Computed values

According to LDA (VWN), Ca2PtIn (space group #123) has a mean density of states in a window of roughly ±0.2 eV centred on EF of 0.521 states/eV per atom. According to GLLB-SC, SrSiAs2 (space group #122) has a harmonic mean of the directional hole effective masses of 0.323 m₀. According to PBEsol, Au3Sn2Pb (space group #155) has a bulk modulus B of 85 GPa. According to MACE-MPA-0 (machine-learned potential), CaRh2O6 (space group #162) has a heat of formation of -1.32 eV atom⁻¹. At the LDA level, Ca2SnTe3 (space group #71) shows an electron effective mass m* of 0.12 m₀. At the r2SCAN level, CoIn2 (space group #123) shows a heat of formation of 0.05 eV atom⁻¹. At the AM05 level, ordered Ta2.5Nb0.5C2 (space group #83) shows a cell volume per atom of 11.8 A^3/atom. According to rVV10, NbWS4 (space group #12) has a bulk modulus B of 51 GPa. According to PBEsol, Ru2TiCN2 (space group #139) has a lowest optical-branch frequency at the BZ center (negative for an imaginary mode) of -173.8 cm^-1. At the PET-OMat-S (machine-learned potential) level, CdBeSSe (space group #156) shows a lowest optical-branch frequency at the BZ center (negative for an imaginary mode) of 21.21 cm^-1. According to r2SCAN, LaNiZnSi (space group #160) (lattice parameters set to LaNiZnAl values) has a bulk resistivity at room temperature of 68.6 μΩ·cm. At the PBEsol+SOC level, TiVS4 (space group #10) shows a total magnetic moment per atom of 0.14 μB/atom.